| Formula | Symmetry | Method | Result |
|---|---|---|---|
| orthorhombic TlNpTaO₆ | Imma | r²SCAN+U | Ta–O nearest-neighbor distance 1.96 Å; Np–O nearest-neighbor distance 2.05 Å; Tl–O nearest-neighbor distance 2.71 Å |
| monoclinic Fr₆H₅I | C2/m | r²SCAN+rVV10 | Fr–H nearest-neighbor distance 3.02 Å; Fr–I nearest-neighbor distance 3.72 Å |
| orthorhombic Rb₂SeO₄ | Pnma | r2SCAN | Se–O nearest-neighbor distance 1.64 Å; Rb–O nearest-neighbor distance 2.83 Å |
| rhombohedral Ca₂NpIr₃ | R3̄m | r2SCAN | Np–Ir nearest-neighbor distance 2.65 Å; shortest Ca–Ca distance 3.01 Å |
| monoclinic Li₂In(HPO₄)(PO₄) | P2₁ | r2SCAN | H–O nearest-neighbor distance 1.04 Å; P–O nearest-neighbor distance 1.52 Å; Li–O nearest-neighbor distance 1.93 Å; In–O nearest-neighbor distance 2.13 Å |
| La4GeCBi | Cmcm | r2SCAN | La–C nearest-neighbor distance 2.38 Å; La–Ge nearest-neighbor distance 3.10 Å; La–Bi nearest-neighbor distance 3.34 Å |
| orthorhombic Lu₅Ni₂In₄ | Pbam | r2SCAN | Lu–Ni nearest-neighbor distance 2.67 Å; Ni–In nearest-neighbor distance 2.78 Å; Lu–In nearest-neighbor distance 3.08 Å |
| orthorhombic TaNbVMo | Imm2 | r2SCAN | V–Mo nearest-neighbor distance 2.66 Å; Nb–Mo nearest-neighbor distance 2.73 Å; Ta–Mo nearest-neighbor distance 2.76 Å |
| triclinic Ga₁₃Al₃ | P1 | r2SCAN | shortest Ga–Ga distance 2.68 Å; Ga–Al nearest-neighbor distance 2.72 Å |
| (O2)PbF5 | P-1 | r²SCAN+rVV10 | shortest O–O distance 1.14 Å; Pb–F nearest-neighbor distance 2.04 Å |
| tetragonal SrNdH₅ | I4₁md | r2SCAN | Nd–H nearest-neighbor distance 2.35 Å; shortest H–H distance 2.42 Å; Sr–H nearest-neighbor distance 2.47 Å |
| cubic Y₂S₃ | Ia3̄ | r²SCAN+rVV10 | Y–S nearest-neighbor distance 2.73 Å |
| tetragonal AgBiCu₂F₈ | I422 | r²SCAN+U | Cu–F nearest-neighbor distance 1.90 Å; Bi–F nearest-neighbor distance 2.36 Å; Ag–F nearest-neighbor distance 2.51 Å |
| RbTl2PuCl8 | P2/m | r²SCAN+rVV10 | Pu–Cl nearest-neighbor distance 2.60 Å; Tl–Cl nearest-neighbor distance 2.85 Å; Rb–Cl nearest-neighbor distance 3.31 Å |
| cubic KU₂O₆ | F4̄3m | r²SCAN+U | U–O nearest-neighbor distance 2.08 Å; K–O nearest-neighbor distance 2.99 Å |
| monoclinic TlZrS₂F | P2₁/m | r2SCAN | Zr–F nearest-neighbor distance 1.98 Å; Zr–S nearest-neighbor distance 2.53 Å; Tl–F nearest-neighbor distance 2.83 Å |